Simulation summary

Formula	Symmetry	System	Functional	Remark	Result
splitting of surface-bound SiH3OC(CH3)(CHC(CH3)(O)) into surface-bound acac and SiH3 fragments on the NiSi2(111) slab terminated by silicon	-	acac: acetylacetonate	r2SCAN+rVV10//rev-vdW-DF2	the same calculation in rev-vdW-DF2 missed its lab check; a lower, chelated state may have been missed	activation barrier from the adsorbed reactant 1.00 eV
F atom adsorbed on Ru(0001) at a N precoverage of 5.9 nm⁻²	-	in-plane cell area 1.02 nm²	rev-vdW-DF2	-	net Bader charge on the adsorbate -0.58 e; work function change on adsorption 0.34 eV; highest harmonic wavenumber of the adsorbate 498 cm-1
indium gallium oxide (amorphous, 1 In per 1 Ga)	-	In atom (bonded to 6 O; 2.63 Å from the defect) at interstitial H (charge +1; as a hydroxyl; nearest metals Ga at 2.4 Å, Ga at 2.5 Å, In at 2.5 Å, In at 2.6 Å and Ga at 3.1 Å)	HSE06 on r2SCAN geometries	such values missed their lab check, which had only other elements; a learned potential made the glass	quadrupole coupling C_Q of ¹¹⁵In -263 MHz
a-InGaZnO (In:Ga:Zn = 1:1:2)	-	O atom (bonded to 1 Ga and 3 Zn at 1.84 to 2.15 Å), pristine, quenched model 3	LAK on r2SCAN geometries	such values missed their lab check; a learned potential made the glass	quadrupole coupling C_Q of ¹⁷O -4.07 MHz
amorphous SiO2 with 4.1 OH per nm²	-	reaction [C11H19O2]* + Ru(EtCp)2 → EtCp* + [C11H19O2]Ru(EtCp) (Ru(EtCp)2 = bis(ethylcyclopentadienyl)ruthenium) at a full inhibitor layer of 2,2,6,6-tetramethyl-3,5-heptanedione (enol) (bound by Hthd + OH* → C11H19O2* + H2O; 1.4 per nm²), 1.45 nm² cell	optB88-vdW//r2SCAN+rVV10	not checked against measurements; a structure isn't fully relaxed; from a constrained structure, not a true saddle; one patch of a glass that a learned potential made; the reference layer relaxed to a lower form; the slab has a lower form	transition-state energy (relative to the separated reactants) 6.74 eV; activation barrier (from the adsorbed state) 7.93 eV
a 2-atom Ir cluster on monolayer 1T-SnS2	-	lowest form found, including any reaction with the surface	r2SCAN+rVV10	this method missed its lab check; it reacts with the surface, and a lower structure may well be missing	binding energy per atom against isolated adatoms (positive if bound) 0.85 eV; energy per atom relative to the bulk metal 1.05 eV; binding energy per atom against free atoms (positive if bound) 6.53 eV
the aqueous cleavage of the Si-O bond of Si(CH2SiH3)(OH)2-OSiH3 (a cluster model of a low-k film or a silane's monolayer) by water	-	3 further explicit waters, in pure water, associative path	r2SCAN-D4/SMD//B3LYP-D4	this method missed its lab check	Gibbs energy of the reactant complex relative to the separated reactants (25 °C) 7.0 kJ/mol; Gibbs energy of the intermediate relative to the separated reactants (adduct, 25 °C) 87.5 kJ/mol; Gibbs energy of the product complex relative to the separated reactants (25 °C) 20.7 kJ/mol
a-InGaZnO (In:Ga:Zn = 4:1:1)	-	Ga atom (bonded to 4 O and 1 H; to 6 O without the defect; 1.74 Å from the defect) at an O vacancy holding one H (charge -1; as H on metal; the missing O was bonded to 2 In, 1 Ga and 1 Zn; nearest metals Zn at 1.8 Å, In at 1.8 Å, Zn at 2.5 Å, In at 2.7 Å and In at 3.5 Å)	HSE06 on r2SCAN geometries	such values missed their lab check; a learned potential made the glass; it may ionize in a larger cell; metals trap two of the electrons, and in HSE06 such forms are almost never as stable as charge +1	quadrupole coupling C_Q of ⁷¹Ga -19.1 MHz
surface reaction Al(C2H5)(ads) + H(ads) → Al(ads) + C2H6(ads) on Al/Rh-terminated RhAl(110)	-	-	harmonic transition-state theory on RPBE//rev-vdW-DF2	-	log10 of the forward rate constant in s⁻¹ (200 °C, per site at unit coverages) -6.7; log10 of the forward rate constant in s⁻¹ (300 °C, per site at unit coverages) -3.3; log10 of the forward rate constant in s⁻¹ (400 °C, per site at unit coverages) -0.9; log10 of the backward rate constant in s⁻¹ (300 °C, per site at unit coverages) 2.9
a 6-atom Ir cluster on hydroxylated α-Al2O3(0001), with 15.3 bridging OH per nm²	-	lowest form found, unreacted with the surface	PBEsol	the same calculation in r2SCAN+rVV10 missed its lab check	binding energy per atom against isolated adatoms (positive if bound) 3.48 eV; energy to detach one atom as an isolated adatom 5.14 eV; energy per atom relative to the bulk metal 3.15 eV; binding energy per atom against free atoms (positive if bound) 5.22 eV; energy to split into adsorbed clusters of 4 and 2 atoms 5.25 eV; energy to split into adsorbed clusters of 3 and 3 atoms 6.24 eV
IrAl	Pm-3m	Ir vacancy	r2SCAN + defect scattering theory	not checked against measurements; may not be converged with the cell's size; spin-orbit coupling would change it	residual resistivity in the dilute limit 6.58 μΩ cm per at.%
perovskite SrHfO3 supercell of 8 formula units with 1 Hf vacancy and 2 O vacancies	-	lowest-energy configuration found, zero stress, space group P1	HSE06 on r2SCAN+rVV10 geometries	not checked against measurements	calculated band gap 4.4 eV